Computed values

Compound	Space group	Method	Anisotropic Eliashberg T$_c$ [K]
Tc2CuIn8	P4/mmm	anisotropic Eliashberg theory in PBEsol	1.9
InGaPb2	P2/c	anisotropic Eliashberg theory in PBEsol	5.0
NbC$_8$	P6/mmm	anisotropic Eliashberg theory in PBEsol	3.3